- Li4TaNb3O12 in R3: r2SCAN meta-GGA largest longitudinal e 4.77 C/m², largest longitudinal d 36.7 pC/N, largest shear d 73.2 pC/N, size of hydrostatic d 6.2 pC/N, largest longitudinal g 66.9 mV m/N, largest thickness coupling k2 26.1 %
- sulvanite-type Cu3VTe4 in P-43m: r2SCAN+rVV10 and r2SCAN largest longitudinal e 0.16 C/m², largest longitudinal d 3.4 pC/N, largest shear d 5.9 pC/N, size of hydrostatic d 0.0 pC/N, largest longitudinal g 33.6 mV m/N, largest thickness coupling k2 0.4 %
- CdBeSe₂ in No. 26: r2SCAN meta-GGA largest longitudinal e 0.10 C/m², largest longitudinal d 1.6 pC/N, largest shear d 3.4 pC/N, size of hydrostatic d 0.6 pC/N, largest longitudinal g 20.3 mV m/N, largest thickness coupling k2 0.1 %
- Zn2Ga2O5 in R3m: r2SCAN meta-GGA largest longitudinal e 0.19 C/m², largest longitudinal d 2.3 pC/N, largest shear d 4.6 pC/N, size of hydrostatic d 0.0 pC/N, largest longitudinal g 21.6 mV m/N, largest thickness coupling k2 0.1 %
- YbMgNiH4 in P213: r2SCAN meta-GGA largest longitudinal e 0.13 C/m², largest longitudinal d 1.6 pC/N, largest shear d 2.7 pC/N, size of hydrostatic d 0.0 pC/N, largest longitudinal g 4.3 mV m/N, largest thickness coupling k2 0.0 %
- Ba₂Ag₂SeSF₂ in No. 99: r2SCAN meta-GGA largest longitudinal e 0.08 C/m², largest longitudinal d 1.1 pC/N, largest shear d 2.6 pC/N, size of hydrostatic d 0.4 pC/N, largest longitudinal g 8.2 mV m/N, largest thickness coupling k2 0.1 %
- SeO₂ in No. 19: r2SCAN+rVV10 and r2SCAN largest longitudinal e 0.46 C/m², largest longitudinal d 16.3 pC/N, largest shear d 51.6 pC/N, size of hydrostatic d 0.0 pC/N, largest longitudinal g 158 mV m/N, largest thickness coupling k2 4.2 %
- Sc₂TiVO₆ in No. 146: r2SCAN+U and HSE06 largest longitudinal e 1.09 C/m², largest longitudinal d 4.8 pC/N, largest shear d 4.3 pC/N, size of hydrostatic d 3.5 pC/N, largest longitudinal g 26.7 mV m/N, largest thickness coupling k2 2.6 %
- Li₄Ta₃NbO₁₂ in No. 146: r2SCAN meta-GGA largest longitudinal e 4.28 C/m², largest longitudinal d 23.4 pC/N, largest shear d 46.6 pC/N, size of hydrostatic d 4.4 pC/N, largest longitudinal g 49.2 mV m/N, largest thickness coupling k2 18.5 %
- Rb2ThF6 in P-62m: r2SCAN meta-GGA largest longitudinal e 0.20 C/m², largest longitudinal d 6.0 pC/N, largest shear d 12.0 pC/N, size of hydrostatic d 0.0 pC/N, largest longitudinal g 110 mV m/N, largest thickness coupling k2 1.1 %
- Tl₃SbS₃ in No. 160: r2SCAN+rVV10 and r2SCAN largest longitudinal e 0.30 C/m², largest longitudinal d 9.7 pC/N, largest shear d 18.5 pC/N, size of hydrostatic d 8.4 pC/N, largest longitudinal g 51.9 mV m/N, largest thickness coupling k2 1.4 %
- RhSbSe in No. 198: r2SCAN meta-GGA largest longitudinal e 0.17 C/m², largest longitudinal d 1.3 pC/N, largest shear d 2.3 pC/N, size of hydrostatic d 0.0 pC/N, largest longitudinal g 5.9 mV m/N, largest thickness coupling k2 0.1 %
- AgMg₂GaTe₄ in No. 121: r2SCAN+rVV10 and r2SCAN largest longitudinal e 0.10 C/m², largest longitudinal d 2.6 pC/N, largest shear d 5.4 pC/N, size of hydrostatic d 0.0 pC/N, largest longitudinal g 32.8 mV m/N, largest thickness coupling k2 0.2 %
- CdBeO₂ in No. 33: r2SCAN meta-GGA largest longitudinal e 1.14 C/m², largest longitudinal d 7.6 pC/N, largest shear d 12.4 pC/N, size of hydrostatic d 0.3 pC/N, largest longitudinal g 68.6 mV m/N, largest thickness coupling k2 4.6 %
- YAgTe₂ in No. 113: r2SCAN+rVV10 and r2SCAN largest longitudinal e 0.28 C/m², largest longitudinal d 4.0 pC/N, largest shear d 14.3 pC/N, size of hydrostatic d 0.0 pC/N, largest longitudinal g 25.6 mV m/N, largest thickness coupling k2 0.6 %
- Rb₂Te₂ in No. 189: r2SCAN+rVV10 and r2SCAN largest longitudinal e 0.02 C/m², largest longitudinal d 1.6 pC/N, largest shear d 3.3 pC/N, size of hydrostatic d 0.0 pC/N, largest longitudinal g 40.1 mV m/N, largest thickness coupling k2 0.0 %